At the HSE06 on r²SCAN geometries level, a Zn atom (bonded to 4 O; 3.99 Å from the defect) at interstitial H (charge -1; as H on metal; nearest metals Zn at 1.6 Å, Ga at 2.1 Å, Ga at 2.4 Å, Zn at 3.0 Å and Zn at 3.1 Å) in amorphous Ga-Zn oxide (Ga:Zn = 1:1) (remark: such values missed their lab check; a learned potential made the glass; usually not the lowest form at this charge) shows a ⁶⁷Zn quadrupole coupling constant (C_Q) of -23.3 MHz.

At the transition-state theory on RPBE//r²SCAN+rVV10 level, the reaction O-GaMe2* + tBuOH → O-GaMe(OtBu)* + CH4 (co-reactant's ligand exchange; following O-H* + GaMe3 → O-GaMe2* + CH4; the grafted Ga is bonded to one O and one OH of the surface) on α-cristobalite SiO₂(101) with a single-silanol surface concentration of 4.9 × 10¹⁴ cm⁻² (1.63 nm² cell) (remark: r2SCAN+rVV10 missed its lab check on barriers) shows a log10 surface reaction rate constant (s⁻¹, from the adsorbed state, 100 °C) of -1.5, a log10 surface reaction rate constant (s⁻¹, from the adsorbed state, 200 °C) of 1.5, a log10 surface reaction rate constant (s⁻¹, from the adsorbed state, 300 °C) of 3.4 and a log10 surface reaction rate constant (s⁻¹, from the adsorbed state, 400 °C) of 4.8.

According to DD-r²SCAN, a N dopant on an O site in ordered Hf₀.₅Zr₀.₅O₂ (Pc, monoclinic) (on the O site with 2 Hf + 2 Zr neighbours at a mean 2.19 Å, net spin 1 μB at charge +6 and 0 μB at charge +5) (remark: it has rearranged away from the named sites; one charge is never the lowest (negative U); an unsure charge correction; a lower structure may be missing; the host itself traps this carrier about as well) has a transition level (5+/6+) above Ev of 0.47 eV and a transition level (5+/6+) below Ec of 5.86 eV.

According to r²SCAN on HSE06 geometries, a Ba dopant on a Hf site in monoclinic HfO₂ (charge -1, spin 1/2, about C1 symmetry, nucleus: Hf with 7 O at 1.98 to 2.33 Å, 2.28 Å from the atom with the most spin) (remark: this charge is never the stable one) has a spin density integrated over the atom's Voronoi cell of -0.011 electrons.

At the PBEsol on rescaled r²SCAN geometries level, a freestanding 0.62-nm-thick (010)-oriented thin film of TiSi₂ (Fddd, orthorhombic) (with a the shortest axis and c the longest, 9 atomic layers, both faces Si-terminated and cut 0.72 Å above the next Ti layer, with 4.9 H atoms/nm² adsorbed in an ordered layer on the top face) (remark: not checked against measurements) shows a surface binding energy per adsorbed H atom with respect to ½ H₂ (negative if favourable, not ZPE-corrected) of -0.47 eV.

According to rev-vdW-DF2 on r²SCAN+rVV10 geometries, single Ca atom on suspended single-layer 1T-HfS₂ with one V_S in the top face (remark: the same calculation in r2SCAN+rVV10 missed its lab check) has a transition-state energy relative to the isolated atom, for passage through the sheet of -0.30 eV and a relative energy of the pass-through transition state (zero: adatom on pristine sheet) of 3.17 eV.

At the RPBE//rev-vdW-DF2 level, the reaction Al(CH₃)₂Cl* → Al(CH₃)Cl* + CH₃* on Al-terminated D0₂₃-ZrAl₃(110) (remark: this method puts whole depositions too far uphill) shows a ΔE of reaction with adsorbates at infinite separation of -0.20 eV.

At the transition-state theory on RPBE with r²SCAN+rVV10's prefactor level, a single W adatom at a B step (with a triangular microfacet) of Ir(111) (remark: the same calculation in r2SCAN+rVV10 missed its lab check on barriers; the search for paths was incomplete; the adatom is metastable, as it's lower once it enters or rearranges the surface; a saddle lies slightly off the traced path; the prefactor is assumed, and may be tenfold off) shows a k_edge per path for hopping along the step foot (T = 25 °C) of 0.013 s⁻¹, a k_edge per path for hopping along the step foot (T = 100 °C) of 10 s⁻¹, a k_edge per path for hopping along the step foot (T = 250 °C) of 20000 s⁻¹ and a k_edge per path for hopping along the step foot (T = 400 °C) of 1.3e+06 s⁻¹.

At the rev-vdW-DF2//r²SCAN+rVV10 level, bare Au(111) following chlorine adsorption, 13.7 × 10¹⁴ cm⁻² Cl added (0.87 nm² cell) (remark: a rebuilt layer, which a real surface needn't reach; r2SCAN+rVV10 missed its lab check on level shifts) shows a vacuum level relative to the Fermi level of 7.48 eV and a work function shift with respect to the unmodified surface of 2.04 eV.

At the PBE0-D3(BJ)//ωB97X-D3(BJ) level, the homogeneous gas-phase protolytic reaction between PtF₆ and HCOOH producing Pt(HCOO)F₅ and HF (remark: the same calculation in ωB97M-V missed its lab check on activation energies; strong spin-orbit coupling is left out) shows a ΔH‡(298 K) relative to separated reactants on the triplet surface of 14.8 kJ/mol.

At the PBEsol on r²SCAN geometries level, Ge at an Ta site in a-Ta₅₀Si₂₀N₃₀ (mean over sites) (remark: not checked against measurements; a learned potential made the glass; some hops differ from the host atom's; sites were chosen for an easy hop of the host's atom) shows a solute–vacancy binding energy for an adjacent Ta vacancy (positive = attraction) of 0.39 eV.

According to LAK on r²SCAN geometries, an In atom (bonded to 5 O; 2.63 Å from the defect) at two interstitial H from a split H2 (charge 0; as one H on metal and a hydroxyl; the metals nearest to either H are In at 1.8 Å, Zn at 2.3 Å, In at 2.6 Å, In at 2.8 Å and In at 3.2 Å) in amorphous In-Zn-O with In:Zn = 5:1 (remark: such values missed their lab check, which had only other elements; a learned potential made the glass) has a ¹¹⁵In quadrupolar coupling constant C_Q of 210 MHz.

At the HSE06 ΔSCF on r²SCAN+rVV10 geometries level, a Cl atom (bonded to Mo; accepting an H bond from O; Cl-Mo 2.42 Å) of intact adsorbed MoO2Cl2 on amorphous Ta2O5 with 4.7 OH per nm² (coverage 0.79 per nm²) (remark: not checked against measurements; one small patch, and a learned potential made the glass; the surface is metastable, as it has a lower form) shows an EB(Cl 2p3/2) − EB(Cl 2p3/2, Cl bonded to Mo in MoO₂Cl₂ gas) of -3.70 eV.

According to r²SCAN on r²SCAN+rVV10 geometries, an O atom (in C3NiO3; bonded to C; O-C 1.14 Å) of the adsorbed product of the step Ni(CO)4 → Ni(CO)3* + CO* on bare Rh(111) surface (coverage 1.01 per nm²) (remark: the product may have lower forms) has a ground-state Bader charge of O of -1.11 e.

At the r2SCAN meta-GGA level, an O atom (of a hydroxyl; neighbours Zn at 2.13 Å (which has 5 O), In at 2.21 Å (6 O), Zn at 2.21 Å (5 O); H at 0.965 Å; 0.96 Å from the defect) at interstitial H (charge -1; as a hydroxyl; nearest metals In at 2.7 Å, Zn at 2.7 Å, Zn at 2.7 Å, Ga at 2.9 Å and Zn at 3.0 Å) in amorphous In-Ga-Zn-O (In:Ga:Zn = 2:1:2) (remark: not checked against measurements; a learned potential made the glass; metals trap two of the electrons, and in HSE06 such forms are almost never as stable as charge +1; includes a lasting rearrangement of the glass; without the cell's charged background, about 0.2 eV higher per unit of positive charge; with the core hole its sign may differ) shows an initial-state O 1s core-level binding energy shift relative to the O average in the defect-free film of 0.33 eV and a change in the atom's initial-state O 1s binding energy on introducing the defect of 0.80 eV.

At the BEEF-vdW on rescaled rev-vdW-DF2 geometries level, outward transport of oxygen atoms at the ScSi (010) facet terminated by scandium (axes c < a < b, 1.7 O atoms/nm², from its most stable site 2.15 to 4.3 Å deep to that up to 2.15 Å deep) (remark: not checked against measurements; run without spin, though it may be magnetic) shows an overall barrier height excluding zero-point energy of 1.09 eV.

According to PBEsol at r²SCAN's lattice, a pair made of a vacancy on the O sublattice and a Be dopant on a Ga site in monoclinic Ga₂O₃ (charge +1, at a 4-fold site of Ga and a 3-fold site of O, Cs symmetry, local vibrational mode: the 2nd highest of 2) (remark: its lab check passed, but had no case like this) has a harmonic frequency of 901 cm-1.

According to detailed balance with unit sticking on rev-vdW-DF2, ring fragment cyclo[CH(SiH₃)CHCHCHCH] on Si-terminated ZrSi₂(021), axes c < a < b (remark: this method missed its lab check on binding energies) has a log10(kd/s⁻¹) for desorption at 200 °C of 4.1, a log10(kd/s⁻¹) for desorption at 300 °C of 6.5 and a log10(kd/s⁻¹) for desorption at 400 °C of 8.2.

At the ωB97X-D3(BJ) level, the gas-phase protolysis MgCp2 + N2H4 → Mg(NH2NH)Cp + CpH shows an activation entropy at 298 K and 1 bar relative to the separated reactants on the singlet surface of -149.9 J/(mol K) and a ZPE correction to the singlet barrier height measured from the isolated reactants of -10.1 kJ/mol.

According to DFT-LDA, a (001) superlattice of rock-salt MgO and ZnO (2 and 1 cation planes in turn, stress-free, space group I4/mmm, pseudocubic axes a ≤ b, single domain at 0 K and fixed strain) (remark: not checked against measurements; r2SCAN+rVV10 misses the rise in permittivity seen in real (Be,Mg)O films) has an average static permittivity ⟨εs⟩ of 12.9, a static dielectric constant perpendicular to the layers of 12.3, a static dielectric constant along a of 13.2, a b-axis static dielectric constant of 13.2 and a zero-frequency relative permittivity for E ∥ c of 12.3.

At the r²SCAN+rVV10 on r²SCAN geometries level, one impact of a neutral 50 eV Ar atom on F-terminated Si(100)-(2×1) (one F per dimer atom) (incident along the normal, aimed at a point 0.1 Å from the middle of the widest gap between the top atoms, on a line that passes 1.89 Å from Si 1.2 Å below the top and 0.15 Å from Si 2.5 Å below the top, slab at 0 K, at the moment of the greatest force on the projectile) (remark: not checked against measurements; one trajectory, not a mean) shows a potential energy referenced to the undisturbed surface and a distant projectile of 24.05 eV.

At the PBEsol on HSE06 geometries level, Tc on Sn's site in rutile SnO2 (P42/mnm) (charge +2, spin 1/2, about D2h symmetry, nucleus: O with 3 Sn at 2.04 to 2.07 Å, 5.67 Å from the atom with the most spin, mean of 4 alike) shows a ¹⁷O A_iso of -1.22 MHz, an anisotropic ¹⁷O hyperfine coupling constant b (A∥ = a + 2b) of -0.35 MHz, an e²qQ/h for ¹⁷O of 6.56 MHz and a spin density integrated over the atom's Voronoi cell of 0.002 electrons.

At the r²SCAN+rVV10 level, a single V adatom on the Cu(100) surface (remark: this method missed its lab check on metal adatoms) shows an energy change on adsorbing an isolated atom on the surface (negative if bound) of -3.099 eV.

According to r2SCAN meta-GGA, a free-standing 1.69 nm thick (110) film of Al2Sc (Fd-3m) (13 atomic layers, both faces Al-terminated, 300 K, current along [001]) (remark: not checked against measurements) has a conductance per unit width in the ballistic limit (Fermi energy shifted by -0.2 eV) of 10.6 G₀/nm, a conductance per unit width in the ballistic limit (Fermi energy shifted by -0.1 eV) of 8.82 G₀/nm, a conductance per unit width in the ballistic limit (Fermi energy shifted by +0.1 eV) of 8.03 G₀/nm and a conductance per unit width in the ballistic limit (Fermi energy shifted by +0.2 eV) of 8.32 G₀/nm.

At the r²SCAN+rVV10 level, the ligand transfer F* + Zn(C2H5)2 → C2H5* + ZnF(C2H5), which hands C2H5 to a top Al atom (originally bonded to 5 F) on amorphous form of AlF₃ (1.39 nm² cell) (remark: this method missed its lab check on barriers; a lower path may exist; a more strongly bound state lies off this path; one site of one small amorphous model; the barrier may be largely the molecule's release from another site; the saddle may be that of another motion) shows a max_(i<j) (Ej − Ei) along the reaction path, including desorption of 1.74 eV.

According to r2SCAN meta-GGA, TiN (Fm3̄m, cubic) (in shear on (111) along [11-2], other stresses relaxed) (remark: this method missed its lab check; in r2SCAN an instability sets in before the peak) has an ideal shear strength (ISS) taken as the first peak in true stress of 50.4 GPa and a τ_ideal/G of 0.226.

According to r2SCAN meta-GGA, Cd on Al's site in zinc-blende AlP (F-43m) has a net atomic charge of Cd from Bader analysis, defect charge state -1 of 0.58 e.

According to rev-vdW-DF2, the band of the Ge-H stretch of GeH bonded to three Ge (one mode per cell) at the reacting site after the step SiH3CH3(g) → SiH2CH3* + H* (at the two atoms of one dimer (bare Ge and bare Ge)) on clean Ge(001)-(2×1) surface (2.6 nm² cell) (remark: the product may have lower forms) has a harmonic vibrational frequency of 1937 cm-1.

According to rev-vdW-DF2//r²SCAN+rVV10, the reaction NH2* + H2S → SH* + NH3 (surface group's replacement) on amorphous Si3N4 with 4.3 NH2 and 4.3 NH per nm² (1.16 nm² cell) (remark: not checked against measurements; a higher saddle may lie on the way; its edge-sharing tetrahedra may be unusually reactive; one patch of a glass that a learned potential made) has an activation energy Ea measured from the adsorbed state of 0.86 eV and a ΔETS (vs. separated reactants) of 0.35 eV.

According to PBEsol on rescaled r²SCAN geometries, F bound to the Si vacancy in WSi₂ (I4/mmm, tetragonal) (F next to 1 W and 4 Si) (remark: not checked against measurements) has a binding energy Eb between the vacancy and the F interstitial (zero-point vibrations omitted, positive if binding is favourable) of 4.30 eV and an energy released when the vacancy captures an interstitial F atom (positive if exothermic, with r²SCAN zero-point correction) of 4.33 eV.

At the ωB97X-D3(BJ) level, gaseous Ir(C2H5)ClI(CO)3 shows a μ of 5.11 D.

At the r2SCAN meta-GGA level, polar orthorhombic (Pca21) Hf0.5Zr0.5O2 with Ce on 12.5% of the cation sites ((111) film at -2% biaxial strain, one quasi-random Hf14Zr14Ce4O64 cell, uniform polarization reversal with the polar and spacer layers swapping roles) (remark: not checked against measurements) shows a ΔEsw (switching barrier) of 22.7 meV per formula unit, a total energy change on polarization reversal with the dopant configuration frozen of 5.0 meV per formula unit and a switched charge density along c divided by two (Ps) of 47.2 μC cm⁻².